Calculated properties

When a surface Ge atom (bonded to 3 Ge, and to N of the adsorbate; 0.6 Å below the adsorbate-free surface's top heavy atom) beside the adsorbed product of the step SiH(NMe2)3 → SiH(NMe2)2* + NMe2* on p(2×2) asymmetric-dimer reconstruction of clean Ge(100) (surface concentration Γ = 0.78 nm⁻²) is calculated with r2SCAN+rVV10 (remark: the product may have lower forms), the shortest bond length Ge-Ge is 2.47 Å, the longest bond length Ge-Ge is 2.50 Å and the bond length Ge-N (to the adsorbate) is 2.12 Å.